Simulation summary

Calculations on NaBiF4 (P4/mmm) (element: Na) with a learned potential, harmonic, on a structure that the potential relaxed and DFT didn't yield a lowest Γ-point optical phonon frequency from a machine-learned potential (negative if imaginary) of 22 cm^-1, a highest Γ-point phonon frequency without LO-TO splitting (machine-learning potential) of 393 cm^-1, a lowest phonon frequency at cell-doubling wavevectors from a machine-learning potential (negative if imaginary) of -58 cm^-1, a frequency of the most unstable phonon mode with a machine-learned interatomic potential (negative, or 0 if all modes are stable) of -58 cm^-1 and a maximum phonon frequency (machine-learning potential) of 458 cm^-1.